unsupported 8-cation-layer (101) slab cleaved from ferroelectric o-Hf₀.₅Zr₀.₅O₂ (Pca21), spontaneous polarization along c, Hf/Zr/Hf/Zr plane sequence, top and bottom surfaces each with 3 HCl added per 37 Å² by r2SCAN+rVV10 (remark: not checked against measurements; it may have no barrier to the lower form; sensitive to the arrangement of H; only metastable; the k-mesh can miss a band edge) -> ionization potential E_vac − E_VBM at the positively polarized surface 7.06 eV, IP (P⁻ surface) 7.56 eV, electron affinity E_vac − EC on the side with positive bound polarization charge 4.32 eV, electron affinity χ of the negatively poled surface 4.81 eV, theoretical energy band gap (counting any surface states) 2.75 eV
free-standing (001) slab of tetragonal (P42/nmc) HfO₂ with 6 cation layers, indices based on a 3.6 × 3.6 × 5.2 Å unit cell, Cl substituted for 1 O per 25 Å² on each face, 2 Cl per O removed by one-shot HSE06 on r2SCAN+rVV10 orbitals and geometries (remark: this method missed its lab check; it may have no barrier to the lower form; only metastable; the k-mesh can miss a band edge) -> bulk-referenced ionization potential (average of the two surfaces) 9.96 eV